Calculated properties

r2SCAN+U predicts that tetragonal AlCrMoO6 (P42nm) has a Neel temperature of 6.1 K, a mean field temperature of 11 K, a Curie Weiss temperature of -14 K, a magnon bandwidth of 2.3 meV, a fastest magnon speed of 1.3 km/s and a slowest magnon speed of 0.52 km/s.
DFT (r2SCAN) predicts that Ba2Pt4AgGa3 (P-4m2) has a field gradient Vzz (Ba) of -1.66 ×10²¹ V/m², a field gradient's asymmetry (Ba) of 0.08, a quadrupole coupling size (Ba) of 9.47 MHz, a highest NQR line (Ba) of 4.74 MHz, a field gradient Vzz (Ag) of 3.18 ×10²¹ V/m² and a field gradient's asymmetry (Ag) of 0.00.
r2SCAN+U predicts that monoclinic TiVO4 (P21/c) has a calculated band gap of 0.79 eV.
DFT (r2SCAN) predicts that tetragonal TbSF (P4/nmm) has a bulk modulus of 117 GPa.